| Crystal | Symmetry | System | Method | Remark | Result |
|---|---|---|---|---|---|
| polar orthorhombic (Pca21) HfO2 with La on 3.12% of the cation sites and Ta on 3.12% of the cation sites | - | stress-free, one quasi-random Hf30LaTaO64 cell, lowest unconstrained path found for polarization reversal in 32 formula units | HSE06 on r2SCAN+rVV10 geometries | - | theoretical band gap (at the transition state) 5.3 eV |
| indium-doped tetragonal HfO2 (space group P42/nmc) with In on 6.25% of its cation sites and compensating vacancies on 1.56% of its O sites | - | stress-free, Hf30In2O63 SQS supercell, one configuration | HSE06 on r2SCAN+rVV10 geometries | not checked against measurements; the tetragonal cell is distorted, and is tetragonal only on average | theoretical band gap (counting any defect levels) 5.2 eV |
| TiO2 rutile with mixed substitutional and interstitial Mg doping (1 Ti-site Mg and 1 Mg_i per 16 f.u.) | - | lowest-energy config. found, stress = 0, SG Cm | DD-PBE0 on r2SCAN+rVV10 geometries | not checked against measurements; the rutile cell can't hold a distortion that may lower it | theoretical band gap 3.5 eV |
| calcium-doped tetragonal HfO2 (space group P42/nmc) with Ca on 3.12% of its cation sites and compensating vacancies on 1.56% of its O sites | - | epitaxial constraint: polar phase (001), biaxial strain -2%, orientation of lowest energy for this phase, 1 SQS, Hf31CaO63 | r2SCAN+rVV10 | not checked against measurements | theoretical band gap (counting any defect levels) 4.6 eV |
| 180-degree domain wall lying in (100) in ferroelectric Pca21 HfO2 | - | keeping the tetragonal pattern, polar layers in register, biaxial ε = -1% transverse to the polar axis | HSE06 on r2SCAN+rVV10 geometries | not checked against measurements | theoretical band gap (of a single domain, on the supercell's k-mesh) 6.1 eV; theoretical band gap (with the walls, on the supercell's k-mesh) 6.0 eV; valence band edge relative to a single domain's 0.08 eV; conduction band edge relative to a single domain's -0.08 eV |
| wurtzite-structure GaN with an overall cation-site Sc fraction of 50% and the dopants filling adjacent cation layers along c in turn | - | Ga24Sc24N48 supercell, zero stress | DFT-PBEsol | the same calculation in HSE06 missed its lab check | theoretical band gap (counting any defect levels) 2.4 eV |
| magnesium and molybdenum co-doped AlN, rocksalt phase, at 12.5% and 4.17% of the cation sites, respectively | - | stress-free, Al40Mg6Mo2N48 SQS supercell, one configuration | DFT-PBEsol | the same calculation in HSE06 missed its lab check | theoretical band gap (counting any defect levels) 0.6 eV |
| GaN (wurtzite), Zn content 12.5% and Mo content 4.17% of cation sites | - | stress-free, Ga40Zn6Mo2N48 SQS supercell, one configuration | HSE06 on r2SCAN+rVV10 geometries | this method missed its lab check | theoretical band gap (counting any defect levels) 1.5 eV |
| gallium-doped tetragonal Hf0.5Zr0.5O2 (space group P42/nmc) with Ga on 6.25% of its cation sites and compensating vacancies on 1.56% of its O sites | - | epitaxial constraint: polar phase (111), biaxial strain +3%, orientation of lowest energy for this phase, 1 SQS, Hf15Zr15Ga2O63 | DFT-r2SCAN | not checked against measurements; the tetragonal cell is distorted, and is tetragonal only on average | theoretical band gap (counting any defect levels) 4.6 eV |
| Sn2Ca3O7 | Cmc21, #36 | - | HSE06 on r2SCAN+rVV10 geometries | - | theoretical band gap 4.5 eV |
| (11-20) 180° domain wall in wurtzite AlN | - | armchair domain wall between opposite polarities, -1% biaxial strain transverse to the polar axis | r2SCAN+rVV10 | not checked against measurements; small changes of the gap are unreliable | theoretical band gap (of a single domain, on the supercell's k-mesh) 5.1 eV; theoretical band gap (with the walls, on the supercell's k-mesh) 5.0 eV; valence band edge relative to a single domain's 0.12 eV; conduction band edge relative to a single domain's -0.02 eV |
| scandium-doped tetragonal Hf0.5Zr0.5O2 (space group P42/nmc) with Sc on 6.25% of its cation sites and compensating vacancies on 1.56% of its O sites | - | epitaxial constraint: polar phase (001), biaxial strain 0%, orientation of lowest energy for this phase, 1 SQS, Hf15Zr15Sc2O63 | DFT-PBEsol | not checked against measurements | theoretical band gap (counting any defect levels) 4.0 eV |
| anatase TiO2 | - | (112) film at -3% biaxial strain, space group C2/c | HSE06 on r2SCAN+rVV10 geometries | not checked against measurements | theoretical band gap 3.6 eV |
| polar orthorhombic (Pca21) ZrO2 with La on 6.25% of the cation sites, Si on 3.12% of the cation sites and compensating vacancies on 1.56% of the O sites | - | stress-free, one quasi-random Zr29La2SiO63 cell, lowest unconstrained path found for polarization reversal in 32 formula units | HSE06 on r2SCAN+rVV10 geometries | - | theoretical band gap (at the transition state) 5.2 eV |
| rutile-structured TiO2 with 2 bismuth substituted for titanium and 1 missing oxygen atom per 8 formula units | - | lowest-energy config. found, stress = 0, SG Cm | HSE06 on r2SCAN+rVV10 geometries | not checked against measurements | theoretical band gap 3.3 eV |
| wurtzite GaN | - | stress-free, uniform polarization reversal through the layered hexagonal structure | HSE06 on r2SCAN+rVV10 geometries | - | theoretical band gap (at the transition state) 2.8 eV |